Crystal	Symmetry	Case	Functional	Relative weight of the Wigner coherence term in κ_lat at 300 K (BTE with an ML interatomic potential) [%]	MLIP-BTE ratio of four-phonon to total scattering for heat-conducting modes at T = 300 K [%]	Phonon mean free path at 50% cumulative lattice thermal conductivity at 300 K (BTE, machine-learning potential) [nm]	κ_L along a at 300 K (MLIP, BTE) [W m⁻¹ K⁻¹]	Lattice thermal conductivity κ_b at 300 K from BTE calculations with an ML potential [W m⁻¹ K⁻¹]	κ_ph ∥ c (300 K, BTE, ML potential) [W m⁻¹ K⁻¹]
CaV₂O₅	Pmmn, orthorhombic	temperature: 300	Boltzmann equation in PET-OMat, on a structure that the potential relaxed and DFT didn't	7.36	9.1	6.8	4.19	5.02	2.78
V₂Co₂CuSb₃	P3m1, trigonal	temperature: 300	Boltzmann equation in PET-MAD, on a structure that the potential relaxed and DFT didn't	1.57	7.7	47.2	6.41	6.41	4.13